A C substitutional on Sb in Al8As7Sb in F-43m (chemically ordered alloy) was studied in r²SCAN, where its Bader charge of the C atom in charge state -1 equals -2.94 e.